Compound & Symmetry & System & Functional & Remark & Result \\
\hline
amorphous 1:4:1 indium-gallium-zinc oxide & - & O atom (bonded to 3 Ga and 1 Zn; to 2 Ga and 1 Zn without the defect; 2.92 Å from the defect) at an O vacancy (charge +2; the missing O was bonded to 3 Ga; nearest metals Ga at 2.4 Å, Ga at 2.8 Å, Ga at 2.9 Å, Ga at 3.2 Å and Ga at 3.3 Å) & LAK on r2SCAN geometries & such values missed their lab check; a learned potential made the glass; includes a lasting rearrangement of the glass; the sign means little, as η is near 1 & C_Q (e²qQ/h) of ¹⁷O -2.37 MHz \\
alpha-GaN & - & complex of manganese at the gallium position and a nitrogen-site vacancy, μ$_{tot}$(q = +3) = 4 μB, μ$_{tot}$(q = +2) = 3 μB & DD-r2SCAN & a lower electronic state was found; such values missed their lab check & emission bandwidth at 0 K for electron capture by a center of charge +3 0.37 eV \\
RuAl(001)/PbTiO$_{3}$(001)/RuAl(001) capacitor (P4mm film, Ru-terminated electrodes) under short-circuit boundary conditions & - & 16 cation planes thick, ending in TiO$_{2}$ below and PbO above, CsCl-type RuAl strained to fit the film, abrupt single-domain model, polarized away from the top interface & RPBE on r2SCAN+rVV10 geometries & the same calculation in HSE06 missed its lab check; the electrode is strained by up to 8.0%; carriers spilled into the film in r2SCAN+rVV10, so barriers and fields reflect a pinned band edge, not the interface & electron injection barrier at the electrode from which the polarization points away 0.29 eV; electron Schottky barrier height with polarization pointing toward the interface -0.23 eV; hole SBH at the interface on the tail side of the polarization vector 1.46 eV; E$_{F}$ − E$_{V}$ at the interface that the polarisation points towards 1.99 eV \\
interstitial O atom close to the interface of amorphous HfO$_{2}$ with single-layer WSe$_{2}$ & - & 0.2 Å into the monolayer WSe2 from interface 1, bonded to 1 Hf + 1 Se at charge 0, bonded to 3 Hf at charge -2 & HSE06+D3(BJ) & one site in one model; one charge is only metastable; the defect moves or rebonds away from this site; its depth differs with its charge; this method missed its lab check; includes rebonding & 1D configuration coordinate offset ΔQ, charge states 0/-2 21.5 amu^½ Å \\
amorphous In-Ga-O with In:Ga = 1:1 & - & In atom (neighbours O at 2.07, 2.13, 2.21, 2.23, 2.27 and 2.30 Å; nearest metal Ga at 3.02 Å; 4.58 Å from the defect) at an O vacancy with one H 3.1 Å away (charge 0; as H on metal; the missing O was bonded to 1 In and 2 Ga; the metals nearest to the vacant site are Ga at 1.9 Å, Ga at 2.2 Å, In at 2.2 Å, Ga at 2.6 Å and Ga at 3.5 Å) & HSE06 on r2SCAN geometries & a learned potential made the glass; it may ionize in a larger cell; this form is never the stable one in HSE06 & site-projected s spin magnetisation (PAW sphere) 0.004 electrons; n$_{p}$↑ − n$_{p}$↓ within the atomic PAW sphere 0.002 electrons; d spin density integrated over the atom's PAW sphere 0.000 electrons \\
(101) surface of α-cristobalite SiO$_{2}$ with 4.9 F/nm² & - & ligand transfer F* + CH3COOH → CH3COO* + HF, which hands CH3COO to a top Si atom (originally bonded to 3 O and 1 F), surface unit cell of 1.63 nm² & transition-state theory on rev-vdW-DF2//r2SCAN+rVV10 & r2SCAN+rVV10 missed its lab check on barriers & log10 r (r in s⁻¹ per free site) from the gas phase at 1 Torr, 150 °C -5.9; log10 r (r in s⁻¹ per free site) from the gas phase at 1 Torr, 250 °C -4.7; log10 r (r in s⁻¹ per free site) from the gas phase at 1 Torr, 350 °C -3.9; log10 of the rate constant (s⁻¹) from the adsorbed state at 150 °C 1.3; log10 of the rate constant (s⁻¹) from the adsorbed state at 250 °C 3.2; log10 of the rate constant (s⁻¹) from the adsorbed state at 350 °C 4.5 \\
O-transfer channel of the gas-phase IrH(PF$_{3}$)$_{3}$ + N$_{2}$O reaction leading to IrH(O)(PF$_{3}$)$_{3}$ + N$_{2}$ & - & - & ωB97M-V//ωB97X-D3(BJ) & this method missed its lab check on activation energies; strong spin-orbit coupling is left out; a far lower saddle may exist & enthalpic barrier at 298 K from infinitely separated reactants along the singlet reaction path 152.8 kJ mol⁻¹ \\
Ta$_{2}$N & P-3m1, trigonal & unsupported (10-10) film with a thickness of 1.24 nm, made, 14 atomic planes thick, tantalum outermost on each side, initially 0.89 Å from the tantalum plane beneath & r²SCAN & magnetic here, unlike the bulk, perhaps spuriously; functionals differ widely on its moments & maximum atomic magnetic moment 0.23 μB; lowest signed atom-resolved magnetic moment (positive along the largest moment) 0.00 μB; sum of local magnetic moments per 14-atom cell 0.54 μB \\
clean Cu(100) surface & - & C atom (bonded to 2 H and C, and to Cu of the surface; one of 2 alike) of intact adsorbed C2H4, θ = 0.99 nm⁻² & RPBE ΔSCF on r2SCAN+rVV10 geometries & not checked against measurements & C 1s binding energy shift with respect to C bound to 2 H and another C in gaseous C$_{2}$H$_{4}$ (adsorbate-free surface's work function added) -2.37 eV \\
Ge vacancy near the interface of pseudomorphic Si on Si0.75Ge0.25(001) & - & 2.1 Å deep in Si$_{0.75}$Ge$_{0.25}$, measured from interface 1, 4-fold coordinated by Si & r²SCAN & one site in one model; one charge is only metastable; a nearby site is lower; a lower state of another sort isn't counted; the same calculation in HSE06 missed its lab check & trap energy E$_{T}$ − E$_{V}$ for the +1/0 transition, with respect to the Si$_{0.75}$Ge$_{0.25}$ valence band -0.08 eV \\
Co thermal ALD on Co(0001) with Co(CH$_{2}$CHCH$_{2}$)(CO)$_{3}$ as the precursor and N$_{2}$O as the co-reactant & - & doses: 10 Pa for 2 s then 100 Pa for 10 s, with 5 s purges & a mean-field microkinetic model on RPBE//rev-vdW-DF2 (worse than guessing on published processes) & this model missed its lab check; the model has no sink for the precursor's carbon, so any that stays limits growth; saturation is unsure, as dense layers rebuild the surface; no growth of Co, with solid C favoured; that may be false, as this functional puts deposition too far uphill & net Co GPC at 100 °C 0.0054 atoms/nm²; net Co GPC at 200 °C 0.0083 atoms/nm²; net Co GPC at 300 °C 0.071 atoms/nm² \\
amorphous 1:2:1 indium-gallium-zinc oxide & - & O atom (bonded to 2 In and 1 Ga; 3.83 Å from the defect) at interstitial H (charge +1; as a hydroxyl; nearest metals Ga at 2.3 Å, Ga at 2.4 Å, In at 2.8 Å, Ga at 2.9 Å and In at 3.0 Å) & HSE06 on r2SCAN geometries & such values missed their lab check; a learned potential made the glass; includes a lasting rearrangement of the glass & C_Q (e²qQ/h) of ¹⁷O 5.46 MHz \\
bare (010) β-Ga$_{2}$O$_{3}$ & - & surface O atom (bonded to Ga, and to C of the adsorbate; 0.2 Å above the adsorbate-free surface's top heavy atom) beside intact adsorbed acetylacetone (enol), θ = 0.73 nm⁻² & r2SCAN+rVV10 & the surface is metastable, as it has a lower form; at best metastable, as a reacted form is lower; a bond of the surface opens & internuclear distance of the oxygen-gallium bond 1.83 Å; surface–adsorbate O–C bond length 1.42 Å \\
amorphous In-Zn-O with In:Zn = 1:2 & - & O atom (bonded to 4 Zn; 3.82 Å from the defect) at an O vacancy with one H 2.5 Å away (charge -1; as H on metal; the missing O was bonded to 1 In and 3 Zn; the metals nearest to the vacant site are In at 1.6 Å, Zn at 1.8 Å, Zn at 1.8 Å, Zn at 2.1 Å and In at 3.4 Å) & HSE06 on r2SCAN geometries & such values missed their lab check; a learned potential made the glass; it may ionize in a larger cell; metals trap two of the electrons, and in HSE06 such forms are almost never as stable as charge +1 & C_Q (e²qQ/h) of ¹⁷O 2.83 MHz \\
Pca2_1 HfO$_{2}$ (111) slab in vacuum (5 cation layers) & - & bulk polarization along c, N in place of O on the positive termination and H⁺ bound to the negative one, 1 of each per 45 Å² cell & LDA on r2SCAN+rVV10 geometries & not checked against measurements & energy of reaction of NH$_{3}$ with the clean slab to give surface charges and H$_{2}$O, per charge pair (negative if downhill) 0.252 eV \\
bare Si(100)-p(2×2) with asymmetric dimers & - & reaction Zr(NEtMe)4 → Zr(NEtMe)3* + NEtMe* (dissociative adsorption), 1.18 nm² surface cell & RPBE//r2SCAN+rVV10 & r2SCAN+rVV10 missed its lab check on barriers; a higher saddle may lie on the way; crowded by its periodic images; the saddle covers only a later part of the step; the saddle covers only part of the step & activation barrier for the reverse reaction 0.22 eV \\